Calculated properties

With transition-state theory on r2SCAN+rVV10, we obtain for the etch step (*O)2SiF2 + FNO(g) → (*O)SiF3 + *ONO (FNO breaking the Si-O back bond; once the site has reacted with 1 HF) on F/α-cristobalite SiO2(101) at a coverage of 4.9 nm⁻² (computational cell spanning 1.63 nm² in the surface plane) (remark: this method missed its lab check on barriers; a lower path may exist) a log base 10 of the number of barrier crossings per second per open site from the gas at 25 °C and 1 Torr of -4.9, a log base 10 of the number of barrier crossings per second per open site from the gas at 250 °C and 1 Torr of -2.6, a log base 10 of the number of barrier crossings per second per open site from the gas at 600 °C and 1 Torr of -1.1, a log10 of the rate constant in s⁻¹ for passage from the adsorbed state through the TS at 25 °C of 2.4 and a log10 of the rate constant in s⁻¹ for passage from the adsorbed state through the TS at 250 °C of 5.8. Calculations on the reaction H2O(g) → OH* + H* (dissociative adsorption) at two bonded surface atoms (bare Si and bare Si) on otherwise H-covered Si(110) (1.25 nm² cell) with transition-state theory on r2SCAN+rVV10 (remark: this method missed its lab check on barriers) yield a decadic logarithm of the rate per available site in 1/s, from the gas phase over the barrier, at 1 Torr and 600 °C of 4.8, a decadic logarithm of the rate per available site in 1/s, from the gas phase over the barrier, at 1 Torr and 800 °C of 4.3, a decadic logarithm of the rate per available site in 1/s, from the gas phase over the barrier, at 1 Torr and 1000 °C of 4.1, a common logarithm of the rate constant in s⁻¹ for the adsorbed reactant to cross the barrier at 400 °C of 9.9, a common logarithm of the rate constant in s⁻¹ for the adsorbed reactant to cross the barrier at 600 °C of 10.6 and a common logarithm of the rate constant in s⁻¹ for the adsorbed reactant to cross the barrier at 800 °C of 11.0. With transition-state theory on rev-vdW-DF2//r2SCAN+rVV10, we obtain for the reaction (O)2Al(OiPr)* + H2O → (O)2Al(OH)* + iPrOH (co-reactant's ligand exchange; following O-H* + AlMe2(OiPr) → O-AlMe(OiPr)* + CH4 and then O-H* + O-AlMe(OiPr)* → (O)2Al(OiPr)* + CH4; the grafted Al is bonded to one Al, two O and one OH of the surface) on hydroxylated α-Al2O3(0001) with 15.3 bridging OH/nm² (cell cross-section 1.37 nm² parallel to the surface) (remark: r2SCAN+rVV10 missed its lab check on barriers; the products lie above the transition state) a decadic logarithm of the rate per available site in 1/s, from the gas phase over the barrier, at 1 Torr and 100 °C of 4.1, a decadic logarithm of the rate per available site in 1/s, from the gas phase over the barrier, at 1 Torr and 200 °C of 3.7, a decadic logarithm of the rate per available site in 1/s, from the gas phase over the barrier, at 1 Torr and 300 °C of 3.4, a decadic logarithm of the rate per available site in 1/s, from the gas phase over the barrier, at 1 Torr and 400 °C of 3.3, a common logarithm of the rate constant in s⁻¹ for the adsorbed reactant to cross the barrier at 100 °C of 6.7 and a common logarithm of the rate constant in s⁻¹ for the adsorbed reactant to cross the barrier at 200 °C of 8.1. Calculations on the reaction SiH2Cl2(g) → SiHCl2* + H* (dissociative adsorption) at the two atoms of one dimer (bare Ge and bare Ge) on clean Ge(001)-2×1, strained by −1.5% in its plane (2.48 nm² cell) with transition-state theory on RPBE//r2SCAN+rVV10 (remark: r2SCAN+rVV10 missed its lab check on barriers) yield a decadic logarithm of the rate per available site in 1/s, from the gas phase over the barrier, at 1 Torr and 300 °C of -6.2, a decadic logarithm of the rate per available site in 1/s, from the gas phase over the barrier, at 1 Torr and 400 °C of -5.1 and a decadic logarithm of the rate per available site in 1/s, from the gas phase over the barrier, at 1 Torr and 500 °C of -4.3. With transition-state theory on rev-vdW-DF2//r2SCAN+rVV10, we obtain for the reaction GeH4(g) → GeH3* + H* (dissociative adsorption; GeH3 goes to the Ge atom and H to the Si atom) at the two atoms of one dimer (bare Si and bare Ge) on clean Si(001)-(2×1) (cell cross-section 2.36 nm² parallel to the surface) (remark: r2SCAN+rVV10 missed its lab check on barriers) a decadic logarithm of the rate per available site in 1/s, from the gas phase over the barrier, at 1 Torr and 400 °C of 2.4, a decadic logarithm of the rate per available site in 1/s, from the gas phase over the barrier, at 1 Torr and 600 °C of 2.6, a decadic logarithm of the rate per available site in 1/s, from the gas phase over the barrier, at 1 Torr and 800 °C of 2.7, a decadic logarithm of the rate per available site in 1/s, from the gas phase over the barrier, at 1 Torr and 1000 °C of 2.9, a common logarithm of the rate constant in s⁻¹ for the adsorbed reactant to cross the barrier at 400 °C of 9.1 and a common logarithm of the rate constant in s⁻¹ for the adsorbed reactant to cross the barrier at 600 °C of 9.9. With transition-state theory on HSE06-D3(BJ)//r2SCAN+rVV10, we obtain for the reaction N-H* + SiI4 → N-SiI3* + HI (first ligand exchange) on β-Si3N4(0001) with 6.0 surface NH2 and 6.0 surface NH species per square nanometre (cell cross-section 1.50 nm² parallel to the surface) (remark: r2SCAN+rVV10 missed its lab check on barriers; a lower path may exist) a decadic logarithm of the rate per available site in 1/s, from the gas phase over the barrier, at 1 Torr and 100 °C of -3.8, a decadic logarithm of the rate per available site in 1/s, from the gas phase over the barrier, at 1 Torr and 200 °C of -3.2, a decadic logarithm of the rate per available site in 1/s, from the gas phase over the barrier, at 1 Torr and 300 °C of -2.8, a decadic logarithm of the rate per available site in 1/s, from the gas phase over the barrier, at 1 Torr and 400 °C of -2.5, a common logarithm of the rate constant in s⁻¹ for the adsorbed reactant to cross the barrier at 100 °C of -0.1 and a common logarithm of the rate constant in s⁻¹ for the adsorbed reactant to cross the barrier at 200 °C of 2.4. With transition-state theory on RPBE//r2SCAN+rVV10, we obtain for the reaction SiH4(g) → SiH3* + H* (dissociative adsorption; SiH3 goes to the Ge atom and H to the Sn atom) at the two atoms of one dimer (bare Ge and bare Sn) on otherwise H-covered Ge(001)-2×1 (2.56 nm² cell) (remark: r2SCAN+rVV10 missed its lab check on barriers) a decadic logarithm of the rate per available site in 1/s, from the gas phase over the barrier, at 1 Torr and 300 °C of -11.9, a decadic logarithm of the rate per available site in 1/s, from the gas phase over the barrier, at 1 Torr and 400 °C of -9.7 and a decadic logarithm of the rate per available site in 1/s, from the gas phase over the barrier, at 1 Torr and 500 °C of -8.0. With transition-state theory on ωB97M-V//r2SCAN+rVV10 with a CCSD(T) cluster correction, we obtain for the reaction SiH2(g) + CH3* → CH2(SiH3)* (insertion in a surface bond) at a surface Si atom on otherwise H-covered (0001) surface of 4H-SiC (neighbouring Si site occupied by H, cell area 0.98 nm²) (remark: not checked against measurements; a structure isn't fully relaxed) a decadic logarithm of the rate per available site in 1/s, from the gas phase over the barrier, at 1 Torr and 1100 °C of -0.3, a decadic logarithm of the rate per available site in 1/s, from the gas phase over the barrier, at 1 Torr and 1350 °C of 0.3 and a decadic logarithm of the rate per available site in 1/s, from the gas phase over the barrier, at 1 Torr and 1600 °C of 0.7. Calculations on the reaction GaCH3(g) + NH2* → NH(GaH(CH3))* (insertion in a surface bond) at a surface Al atom on otherwise H-covered AlN(0001) (H on three top atoms in four, a neighbouring Al bears H, 1.00 nm² cell) with transition-state theory on rev-vdW-DF2//r2SCAN+rVV10 (remark: not checked against measurements; a higher saddle may lie on the way; the surface rearranged as it relaxed) yield a decadic logarithm of the rate per available site in 1/s, from the gas phase over the barrier, at 1 Torr and 1100 °C of 1.3, a decadic logarithm of the rate per available site in 1/s, from the gas phase over the barrier, at 1 Torr and 1350 °C of 1.5 and a decadic logarithm of the rate per available site in 1/s, from the gas phase over the barrier, at 1 Torr and 1600 °C of 1.7. Calculations on the etch step NF3(g) → F (on 3 Ag) + NF2 (near the surface, with no covalent bond to it) (NF3 breaking its N-F bond) on (111)-oriented silver with a clean surface (simulation cell with a 1.15 nm² cross-section parallel to the surface) with transition-state theory on rev-vdW-DF2//r2SCAN+rVV10 (remark: not checked against measurements; a structure isn't fully relaxed; the path was followed in a higher electronic state) yield a log10 of the rate in s⁻¹ at which a free site reacts over the barrier with the gas at 1 Torr, 25 °C of 2.2, a log10 of the rate in s⁻¹ at which a free site reacts over the barrier with the gas at 1 Torr, 250 °C of 2.8, a log10 of the rate in s⁻¹ at which a free site reacts over the barrier with the gas at 1 Torr, 600 °C of 3.3 and a lg(k/s⁻¹) at 25 °C, reactant already adsorbed of 10.9.